* NiS2 [P21/c], sheet, 1 layer: HSE06 theoretical smallest valence-to-conduction band gap at the same k-point 2.738 eV
* GaAl4AsSb4 [Imm2], (010) surface, 10.7 Å film: HSE06 theoretical smallest valence-to-conduction band gap at the same k-point 1.446 eV
* CsNaHgF6 [P312], (11-20) surface, 5.9 Å film: PBEsol (remark: doubtful: the gap is so narrow that the bands may be crossed or inverted) theoretical smallest valence-to-conduction band gap at the same k-point 0.124 eV
* CaPtP [Pmc21], (110) surface, 3.8 Å film: r2SCAN+D3(BJ) theoretical smallest valence-to-conduction band gap at the same k-point 0.692 eV
* NaCd4As3 [R-3m], (11-20) surface, 4.4 Å film: HSE06 theoretical smallest valence-to-conduction band gap at the same k-point 1.192 eV
* Pb5STe4 (11-20) [R-3m, rhombohedral], 6.7-Å-thick slab: HSE06 theoretical smallest valence-to-conduction band gap at the same k-point 0.437 eV
* SnMgSi2O6 [C2/c, monoclinic]: PBEsol theoretical smallest valence-to-conduction band gap at the same k-point 3.219 eV
* strontium gallium aluminum selenide (SrGaAlSe4) [P4/nbm, tetragonal], (101) slab, 12.0-Å-thick slab: HSE12 theoretical smallest valence-to-conduction band gap at the same k-point 3.188 eV
* Zn3MgSSe3 (11-20) [P3m1, trigonal], 6.0-Å-thick slab: HSE06 theoretical smallest valence-to-conduction band gap at the same k-point 3.477 eV
* PtCs2F4Cl2 (100) [I4/mmm, tetragonal], 7.0-Å-thick slab: HSE12 theoretical smallest valence-to-conduction band gap at the same k-point 4.391 eV
* AgIn2PSe2 [I-4m2], (100) surface, 8.4 Å film: MS1 (remark: doubtful: the gap is so narrow that the bands may be crossed or inverted) theoretical smallest valence-to-conduction band gap at the same k-point 0.035 eV
* Al3InP2Sb2 (11-20) [R3m, rhombohedral], 4.2-Å-thick slab: HSE06 theoretical smallest valence-to-conduction band gap at the same k-point 2.487 eV
* NaO (disodium peroxide) [Cmce, orthorhombic], (110) slab, 6.4-Å-thick slab: HSE06 theoretical smallest valence-to-conduction band gap at the same k-point 3.252 eV
* Ag2BiSbSe4 [Imma], (110) surface, 8.6 Å film: HSE06 theoretical smallest valence-to-conduction band gap at the same k-point 1.499 eV
* GeBi2S2Te2 [R3m, rhombohedral]: HSE12s theoretical smallest valence-to-conduction band gap at the same k-point 1.198 eV
* Zn3Se2Te (100) [I-4m2, tetragonal], 6.1-Å-thick slab: r2SCAN theoretical smallest valence-to-conduction band gap at the same k-point 2.074 eV
* NaHS (sodium bisulfide) [R3m, rhombohedral], (11-20) slab, 11.1-Å-thick slab: HSE06 theoretical smallest valence-to-conduction band gap at the same k-point 4.202 eV
* Cd3Se2Te (100) [Imm2, orthorhombic], 13.2-Å-thick slab: HSE06 theoretical smallest valence-to-conduction band gap at the same k-point 1.969 eV
* bismuth aluminum telluride (BiAlTe3) [P21/m, monoclinic], (010) slab, 16.6-Å-thick slab: PBEsol theoretical smallest valence-to-conduction band gap at the same k-point 0.962 eV
* lithium copper oxide (Li5CuO4) [C2/m, monoclinic], (100) slab, 4.5-Å-thick slab: HSE06 theoretical smallest valence-to-conduction band gap at the same k-point 2.716 eV
* Ge2Bi2Se5 [P-3m1, trigonal], two-dimensional crystal, 1-layer: r2SCAN+rVV10 theoretical smallest valence-to-conduction band gap at the same k-point 0.921 eV
* Ga3Al3Sb2PAs3 [Cm], (010) surface, 12.3 Å film: HSE06 theoretical smallest valence-to-conduction band gap at the same k-point 1.772 eV
* beryllium zinc selenide (Be2Zn3Se5) [R3m, rhombohedral], (11-20) slab, 7.7-Å-thick slab: HSE06 theoretical smallest valence-to-conduction band gap at the same k-point 3.344 eV
* Sr2Ca2Bi2S [I4/mmm], (100) surface, 10.3 Å film: WC theoretical smallest valence-to-conduction band gap at the same k-point 0.732 eV